When interstitial Mo in 4H-SiC in P63mc (4H polytype, charge +3, spin 3/2, about C3v symmetry, nucleus: Mo with 6 C at 2.11 to 2.32 Å and 6 Si at 2.27 to 2.56 Å, part of the defect and with the most spin) is calculated with PBEsol on HSE06 geometries (remark: transition-metal guests' couplings missed their lab check; the ground state is unsure; the orbital term is left out, and may be large), the isotropic hyperfine coupling constant a_iso of ⁹⁵Mo is 30.5 MHz and the molybdenum-95 axial hyperfine coupling b (A∥ = a + 2b) is -1.71 MHz.